DFT results

vdW-DF-C09 run on Sr3VRuO7 in I4mm, neutral H_i, 24-atom cell, μi = μi(pure element) (remark: doubtful: it includes the strain energy of another functional's geometry) finished: formation enthalpy = 1.20 eV
PBE+D3(BJ) run on cubic boron monoarsenide(110) surface, t_film = 16.9 Å (remark: doubtful: it includes the strain energy of another functional's geometry) finished: surface formation energy = 1.91 J m-2
DFT-PBE run on Ge2SiC3 in Cm, neutral Si_C (site 3 of 3), 36 atoms per supercell finished: calculated energy gap between occupied and unoccupied states = 0.034 eV
DFT-PBEsol run on γ-titanium monoaluminide in P4/mmm, neutral Va_Ti, 32-atom supercell, Ti-rich conditions (remark: doubtful: it includes the strain energy of another functional's geometry) finished: formation enthalpy = 2.17 eV
r2SCAN+rVV10 run on Pt2Ga3 in P-3m1 finished: density of states within about 0.4 eV of the Fermi energy = 0.214 states/eV per atom
DFT-r2SCAN run on TiCu2, (001)-cut slab, thickness t ≈ 9 Å (ordered-cell indices), Ru substitution at the outermost Cu sites finished: density of states within about 0.2 eV of the Fermi energy = 0.745 states/eV per atom
DFT-PBE run on HfZrN2 in P4/mmm finished: enthalpy of formation = -1.72 eV per atom
revPBE run on MoSi3C4(11-20) surface in P3m1, t_film = 6.2 Å (remark: doubtful: it includes the strain energy of another functional's geometry) finished: surface formation energy = 2.23 J m-2
DFT-PBE run on RhCo(11-20) surface in P-6m2, t_film = 8.0 Å finished: density of states within about 0.2 eV of the Fermi energy = 1.383 states/eV per atom, spin polarization P close to the Fermi level = -29.93 %, largest single-site spin moment (m_max) = 2.070 μB
DFT-PBE run on bismuth(III) bromide (BiBr3) in C2/m finished: calculated bandgap energy = 2.66 eV
DFT-PBEsol run on Hf4Co7Ge6 in Im-3m finished: density of states within about 0.4 eV of the Fermi energy = 0.441 states/eV per atom
LDA (VWN) run on WC-type niobium(III) nitride(11-20) surface in P-6m2, t_film = 14.8 Å finished: density of states within about 0.2 eV of the Fermi energy = 0.361 states/eV per atom
DFT-PBEsol run on FeNiB2 in Amm2, neutral B vacancy (site 2 of 2), 24-atom cell finished: maximum host-atom displacement = 0.069 Å
DFT-r2SCAN run on YSc4AlN6 in C2/m finished: V/N = 11.6 Å^3/atom
DFT-r2SCAN run on HfTiNi2Sn2(110) surface in Pmn21, t_film = 3.8 Å finished: VBM depth below vacuum = 4.33 eV
DFT (LDA) run on CsCl-type nickel monoaluminide finished: a-axis length = 2.838 Å; vs measured: a = 2.887 Å (B2)
PBE+D3(BJ) run on InGa3Se3S in P3m1 finished: a-axis length = 3.795 Å, c = 15.92 Å
PBE0 run on Al4P3Sb in P1 finished: calculated largest gap near EF = 2.065 eV, calculated energy gap between occupied and unoccupied states = 2.065 eV
DFT-r2SCAN run on LiNbO3-type InFeO3 in R3c, Cd substituting for Fe, 12.5% Cd (remark: not the ground state) finished: density of states within about 0.4 eV of the Fermi energy = 0.152 states/eV per atom, spin polarization P close to the Fermi level = 99.91 %, net magnetic moment of the simulation cell (spin only) = 34 μB, largest single-site spin moment (m_max) = 4.127 μB
PBE+D3(BJ) run on shcherbinaite (vanadia) finished: directional harmonic mean hole mass ⟨1/mh*⟩⁻¹ = 3.171 m0
MACE-MPA-0+D3(BJ) (machine-learned potential) run on WSSe in R3m, two-dimensional (2D) nanosheet, 2 monolayers finished: cleavage energy = 0.54 J m-2
PET-OMAD-S (machine-learned potential) run on clausthalite (lead monoselenide) finished: polycrystalline P-wave velocity = 3.027 km s⁻¹, polycrystalline shear wave velocity = 1.609 km s⁻¹, Debye temperature ΘD from the average sound velocity = 175.4 K; vs measured: longitudinal speed of sound = 3200 m/s (300 K, ultrasonic pulse-echo), transverse speed of sound = 1750 m/s (300 K, ultrasonic pulse-echo), Debye temperature = 138 K (200 K, calorimetric)
PET-OMat-S (machine-learned potential) run on ZnBi(001) surface in Pbca, t_film = 8.5 Å finished: surface formation energy = 0.12 J m-2
DFT-PBEsol run on Sn2Si3C5 in P3m1, B substituting for C (site 5 of 5), 1 in 15 (remark: doubtful: it includes the strain energy of another functional's geometry) finished: substitution energy = 1.23 eV
DFT-PBEsol run on Sn2GeSeTe2(11-20) surface in P3m1, t_film = 8.5 Å finished: CBM depth below vacuum = 4.09 eV
WC run on hcp Ir in P63/mmc (remark: doubtful) finished: average band velocity magnitude at EF = 5.276 10⁵ m/s
rSCAN run on In2BrCl, two-dimensional (2D) nanosheet (remark: doubtful) finished: VBM depth below vacuum = 5.07 eV
PBE0@PBE run on calcium difluoride (CaF2), (010)-cut slab, t ≈ 8 Å, outermost F atoms replaced with H finished: VBM depth below vacuum = 6.58 eV
DFT-PBEsol run on HfZrAl6 in I4mm, Sc_Hf, doped with 20% scandium finished: density of states within about 0.4 eV of the Fermi energy = 0.282 states/eV per atom
DFT-PBE run on M-type LuTaO4 in C2/c, (010) surface, 16.3 Å film finished: CBM depth below vacuum = 3.55 eV
DFT-PBE run on hcp elemental magnesium(0001) surface, t_film = 15.4 Å (remark: doubtful: the k-mesh, or the interpolation on it, may be too coarse) finished: density of states within about 0.2 eV of the Fermi energy = 0.460 states/eV per atom
DFT-PBE run on caesium hexafluorobismuthate (CsBiF6) in R-3, (11-20) slab, t_film = 4.0 Å finished: VBM depth below vacuum = 9.41 eV